Simulation summary

Compound & System & Method & Remark & Result \\
\hline
Si–N–O glass (40 at.% Si, 40 at.% N and 20 at.% O) & interstitial nickel atom, mean of the individual site values & HSE06 & this method missed its lab check in oxides; a learned potential made the glass; only 2 of 6 sites gave a value & E$_{vert}$(+1→0) referenced to the valence band maximum 3.78 eV; E$_C$ − E$_t$, vertical transition +1 → 0 1.15 eV \\
Hf$_{0.5}$Sc$_{0.5}$O$_{1.75}$ glass & - & r²SCAN+rVV10 & a learned potential made the glass; this method failed its lab check; its conductivities tend to be low & thermal conductivity (Allen-Feldman, 300 K) 0.917 W/(m K); coefficient of thermal diffusivity at 300 K 0.356 mm²/s \\
Al$_{0.82}$Zr$_{0.18}$O$_{1.59}$ glass & - & r²SCAN+rVV10 & a learned potential made the glass & k$_{min}$(300 K) in the Cahill-Pohl model 1.4 W/(m K); high-temperature minimum thermal conductivity (Cahill model) 1.8 W/(m K); longitudinal sound velocity 7.58 km/s; shear sound velocity 4.15 km/s \\
amorphous La63Nb37 oxide & - & r²SCAN+rVV10 & a learned potential made the glass & average BEC of La 4.27 e; average BEC of Nb 5.44 e; average BEC of O -2.51 e \\
Ge$_{0.27}$As$_{0.06}$Te$_{0.27}$Se$_{0.4}$ glass & - & r²SCAN+rVV10 & a learned potential made the glass & mass density ρ$_m$ 4.716 g/cc; Young's modulus E 17.971 GPa; average coordination number 2.623; mean bond length ⟨d⟩ 2.494 Å; formation energy relative to the pure elements -0.083 eV per atom \\
Sb$_{0.15}$Te$_{0.65}$S$_{0.2}$ glass & - & r²SCAN+rVV10 & a learned potential made the glass; its conductivities tend to be high & k$_{min}$(300 K) in the Cahill-Pohl model 0.24 W/(m K); high-temperature minimum thermal conductivity (Cahill model) 0.24 W/(m K); longitudinal sound velocity 2.20 km/s; shear sound velocity 1.17 km/s \\
Si$_{0.69}$Mg$_{0.31}$O$_{1.69}$ glass & - & r²SCAN+rVV10 & a learned potential made the glass; this method failed its lab check; its conductivities tend to be low & Allen–Feldman thermal conductivity κ$_{AF}$ at T = 600 K 1.14 W/(m K) \\
amorphous Sn59In41 oxide & - & r²SCAN+rVV10 & a learned potential made the glass & mass density ρ$_m$ 6.654 g/cc; Young's modulus E 119.835 GPa; average number of nearest neighbors per cation 5.818; mean bond length ⟨d⟩ 2.106 Å; formation energy relative to the pure elements -1.765 eV per atom \\